According to PBEsol+DMFT at 600 K with a fixed double counting, paramagnetic, RbTiTe2 (R-3m) (double counting: fixed, bands: pbesol, kelvin: 600) has a paramagnet's gap by DMFT of 0.0 eV, a mass enhancement by DMFT of 1.92, an electronic heat capacity coefficient γ by DMFT, per formula unit of 29.0 mJ/(mol K²), a paramagnet's largest lasting local moment along one axis by DMFT of 0.79 μB and a largest instantaneous local moment along one axis by DMFT of 1.66 μB.